DFT results

According to PET-OMat-S (machine-learned potential), the neutral arsenic vacancy in Ba4As (I4/m) (25-atom host supercell, Ba-rich regime) has an energy of formation of 0.5 eV.

At the r²SCAN+rVV10 level, the neutral tin vacancy (site 1 of 2) in Sn3Se4 (R-3m) (28-atom host supercell, Se-rich regime) shows an energy of formation of -0.4 eV.

At the hybrid DFT (HSE06) level, the neutral oxygen vacancy in Lu2O2S (P-3m1) (supercell size: 30 atoms, reference: pure elements) shows an energy of formation of 6.4 eV.

At the OFR2 level, the neutral sulfur vacancy in RbNaZnS2 (C2/c) (supercell size: 30 atoms, reference: pure elements) (remark: doubtful: it includes the strain energy of another functional's geometry) shows an energy of formation of 3.7 eV.

At the r²SCAN+D3(BJ)-ATM+SOC level, a neutral Nb vacancy in Nb2Sn (I4/mmm) (27-atom cell, Nb-rich) (remark: doubtful: it includes the strain energy of another functional's geometry) shows an energy of formation of 2.4 eV.

At the hybrid DFT (HSE06) level, the neutral palladium vacancy (next to 3 Mg, 6 Pd, 4 Sc and 1 Sn) in MgSc2Pd4Sn (R-3m) (supercell size: 32 atoms, reference: pure elements) (remark: doubtful: it includes the strain energy of another functional's geometry) shows an energy of formation of 2.0 eV.

At the hybrid DFT (HSE06) level, the neutral bromine vacancy in a sheet of CdMn2Br6 (supercell size: 36 atoms, reference: pure elements) (remark: doubtful: it includes the strain energy of another functional's geometry) shows an energy of formation of 4.0 eV.

According to DFT (r2SCAN), a neutral Ni-on-Co antisite in NbCo4Ni (F-43m) (24-atom cell, from the pure elements) has an energy of formation of -0.1 eV.

According to MACE-MPA-0 (machine-learned potential), neutral hydrogen in an interstitial position in ZrCu2Sn (P6_3/mmc) (supercell size: 32 atoms, reference: pure elements) has an energy of formation of 0.4 eV.

At the r²SCAN+SOC level, the neutral iridium vacancy in HfZrMoIr (F-43m) (supercell size: 32 atoms, reference: pure elements) (remark: doubtful: it includes the strain energy of another functional's geometry) shows an energy of formation of 4.5 eV.

According to r²SCAN+rVV10, the neutral tellurium vacancy (site 2 of 5) in ordered Mg0.4Cd0.6Te (Cm) (supercell size: 30 atoms, reference: pure elements) (remark: doubtful: it includes the strain energy of another functional's geometry) has an energy of formation of 3.5 eV.

At the AM05+SOC level, a neutral phosphorus antisite on the arsenic site (site 2 of 3) in In4Al2P3As3 (R3) (supercell size: 24 atoms, reference: pure elements) (remark: doubtful: it includes the strain energy of another functional's geometry) shows an energy of formation of -0.1 eV.